LC-ωPBE-D3(BJ)/SMD//B3LYP-D4 gives the aqueous hydrolysis of the Si-O bond of Si(NHSiH₃)₂(OH)-OSiH₃ (SiON cluster model) assisted by H₃PO₄ (3 additional explicit water molecules, 1 M etchant, associative mechanism) (remark: this method missed its lab check) a free energy of activation ΔG_act (25 °C, max. rise from reactants or any prior minimum) of 65.8 kJ/mol and a log10 of the Eyring rate constant per bond (s⁻¹) at 25 °C and 1 M etchant of 1.3. ωB97M-V/SMD//B3LYP-D4 gives the aqueous oxidation of the Si-Si bond of SiH3-SiH3 (a cluster model of silicon) by HO2⁻ (with 3 more explicit water molecules and 1 mol dm⁻³ etchant, oxidation in more than one step, not the most favourable route found) (remark: this method missed its lab check) a free energy of activation ΔG_act (25 °C, max. rise from reactants or any prior minimum) of 56.8 kJ/mol. r2SCAN-D4/SMD//B3LYP-D4 gives the aqueous In–As oxidation reaction between H₂O₂ and the In(OH)₂(H₂O)–AsH₂ molecular cluster model of InAs (stepwise oxidation mechanism, 3 additional explicit waters, etchant concentration 1 mol/L) (remark: this method missed its lab check; B3LYP-D4 and ωB97M-V disagree, so the saddle may be misplaced; the metal has fewer neighbors than in many solids, so may react far more easily than its film; the metal may hold too few waters; ωB97M-V's barriers on metals are below measured ones) a free energy of activation ΔG_act (25 °C, max. rise from reactants or any prior minimum) of 73.9 kJ/mol and a log10 of the Eyring rate constant per bond (s⁻¹) at 25 °C and 1 M etchant of -0.2. LC-ωPBE-D3(BJ)/SMD//B3LYP-D4 predicts that the reaction of the SiO₂ model cluster SiF₃-OSiH₃ with OH⁻ and N(CH₃)₄⁺ in water that breaks the Si–O bond (associative reaction path, 1 M etchant as a preformed complex, 3 added explicit waters) (remark: this method missed its lab check) has a free energy of activation ΔG_act (25 °C, max. rise from reactants or any prior minimum) of 68.0 kJ/mol and a log10 of the pseudo-first-order Eyring rate constant per bond in s⁻¹ at 25 °C and 1 mol/L preassociated etchant of 0.9. ωB97M-V/C-PCM//B3LYP-D4 predicts that hydrolysis of the Si–O bond in the SiO₂ cluster model Si(OSiH₃)₃-OH by H2O in aqueous solution (+3 explicit H2O, pure H2O, associative) (remark: this method missed its lab check) has a free energy of activation ΔG_act (25 °C, max. rise from reactants or any prior minimum) of 87.0 kJ/mol and a lg(k/s⁻¹) per bond from Eyring theory in pure H2O at 25 °C of -2.4. r2SCAN-D4/SMD//B3LYP-D4 predicts that the aqueous cleavage of the In-As bond of InCl2(H2O)-AsH2 (a cluster model of InAs) by HBr (3 further explicit waters, etchant at 1 mol/L, its parts already together, a path on which the metal first binds the new group) (remark: this method missed its lab check; the metal has fewer neighbors than in many solids, so may react far more easily than its film; the metal may hold too few waters; ωB97M-V's barriers on metals are below measured ones) has a free energy of activation ΔG_act (25 °C, max. rise from reactants or any prior minimum) of 45.7 kJ/mol and a log10 of the pseudo-first-order Eyring rate constant per bond in s⁻¹ at 25 °C and 1 mol/L preassociated etchant of 4.8. LC-ωPBE-D3(BJ)/SMD//B3LYP-D4 predicts that Si nitride Si-N scission by H₃PO₄ (Si(NH₂)₂F-NHSiH₃ cluster, aqueous phase) (3 additional explicit water molecules, 1 M etchant, associative mechanism) (remark: this method missed its lab check; probably overstates the barrier, as another protonated group would leave first; ωB97M-V's Si-N barriers are far below those from measured etch rates) has a free energy of activation ΔG_act (25 °C, max. rise from reactants or any prior minimum) of 33.0 kJ/mol and a log10 of the Eyring rate constant per bond (s⁻¹) at 25 °C and 1 M etchant of 7.0. PBE0-D3(BJ)/SMD//B3LYP-D4 gives the oxidation of the Si-Si bond in the silicon cluster model Si(SiH₃)(OH)₂-SiH₃ by H₂SO₅ in aqueous solution (microsolvated by 3 additional waters, 1 M etchant with its components preassociated, oxidation in a single step) (remark: this method missed its lab check; B3LYP-D4 and ωB97M-V disagree, so the saddle may be misplaced) a free energy of activation ΔG_act (25 °C, max. rise from reactants or any prior minimum) of 97.5 kJ/mol and a log10 of the pseudo-first-order Eyring rate constant per bond in s⁻¹ at 25 °C and 1 mol/L preassociated etchant of -4.3. ωB97M-V/C-PCM//B3LYP-D4 gives Cl⁻ attack on a MoO₂(OH)-OMoO₂OH cluster representing MoO₃ with Mo–O bond rupture in aqueous medium (explicit solvation by 3 further H2O, 1 mol dm⁻³ etchant, mechanism in which the metal first coordinates the new ligand) (remark: this method missed its lab check; the metal has fewer neighbors than in many solids, so may react far more easily than its film; the metal may hold too few waters; ωB97M-V's barriers on metals are below measured ones; forms with a further bridge, which can be much lower, were left out) a free energy of activation ΔG_act (25 °C, max. rise from reactants or any prior minimum) of 32.7 kJ/mol and a log10 of the Eyring rate constant per bond (s⁻¹) at 25 °C and 1 M etchant of 7.1. PBE0-D3(BJ)/SMD//B3LYP-D4 gives the aqueous cleavage of the Si-Si bond of Si(OH)3-SiH3 (a cluster model of silicon) by two HF (3 further explicit waters, etchant at 1 mol/L, its parts already together, associative path) (remark: this method missed its lab check) a free energy of activation ΔG_act (25 °C, max. rise from reactants or any prior minimum) of 81.7 kJ/mol and a log10 of the pseudo-first-order Eyring rate constant per bond in s⁻¹ at 25 °C and 1 mol/L preassociated etchant of -1.5. PBE0-D3(BJ)/SMD//B3LYP-D4 predicts that the aqueous cleavage of the Ge-H bond of GeH2(SiH3)-H (a cluster model of SiGe) by F⁻ (3 further explicit waters, etchant at 1 mol/L, direct path with no adduct) (remark: this method missed its lab check; ωB97M-V's barriers for Ge and SiGe are far above those from measured etch rates) has a free energy of activation ΔG_act (25 °C, max. rise from reactants or any prior minimum) of 175.9 kJ/mol and a log10 of the Eyring rate constant per bond (s⁻¹) at 25 °C and 1 M etchant of -18.0. LC-ωPBE-D3(BJ)/SMD//B3LYP-D4 predicts that the aqueous SiF₃-CH₂CH₂SiH₃ + H2O reaction (Si–C cleavage, cluster model of SiC or SiCO) (neat H₂O, 3 added explicit H₂O, associative route other than the lowest-lying one located) (remark: this method missed its lab check) has a free energy of activation ΔG_act (25 °C, max. rise from reactants or any prior minimum) of 145.1 kJ/mol.